Computed values

[r2SCAN meta-GGA] La-Ta-Sn compound LaTa6Sn6 (P6/mmm) (remark: metallic, and in good metals electrons carry most of the heat): K/G = 1.54, P-wave velocity VP = 4.73 km/s, shear sound velocity = 2.79 km/s, average sound speed v_avg = 3.09 km/s, ΘD = 331 K, κ_min = 0.74 W/mK
[r2SCAN meta-GGA] Mg-Rh-Bi compound Mg3RhBi (Pmma): bulk resistivity times mean free path along the axis where the product is largest = 24.9 ×10⁻¹⁶ Ω m²
[r2SCAN + SOC] ordered Cs0.5Na0.5Ge (P21/c): energy separation of the spin-split valence bands = 0.00 meV, valence-band spin-splitting strength αv = 0.00 eV Å, spin-splitting energy ΔE (CB) = 0.00 meV, conduction-band spin-splitting constant α = 0.00 eV Å
[r2SCAN+U+rVV10] TlGe2VBr8 (P-3): effective mass of holes in the a–b plane = 2.9 m_e, m*h,∥c = 30 m_e
[r2SCAN+rVV10] lithium indium aluminum telluride (Li2InAlTe4) (I-4): conduction-band effective mass parallel to the ab plane = 0.58 m_e, electron effective mass along [001] = 0.56 m_e
[r2SCAN meta-GGA] BaCu3S3 (R-3): unscreened intraband plasma energy = 2.14 eV, minimum principal-axis bare plasma energy ħω_p,min = 1.09 eV, lowest plasmon frequency = 1.41 eV, energy width of the transparent range above the plasmon = 0.54 eV, fraction of incident sunlight absorbed by an opaque specimen = 69 %, visible light transmittance of a 10 nm film = 81 %
[r2SCAN+rVV10] C15H19NO4S (P21): nearest-neighbour H–O distance = 1.01 Å, nearest-neighbour C–H distance = 1.08 Å, nearest-neighbour C–O distance = 1.22 Å, nearest-neighbour C–N distance = 1.35 Å, nearest-neighbour spacing d(C–C) = 1.39 Å, nearest-neighbour C–S distance = 1.81 Å
[r2SCAN meta-GGA] Mn-Zn-Ga compound MnZn6Ga2 (C2/m): Vzz(Mn) = 0.60 ×10²¹ V/m², EFG asymmetry parameter η at the Mn site = 0.72, magnitude of e²qQ/h at the Mn site = 4.80 MHz, Mn NQR frequency ν_NQR (highest line) = 1.33 MHz, Vzz(Ga) = 3.97 ×10²¹ V/m², EFG asymmetry parameter η at the Ga site = 0.15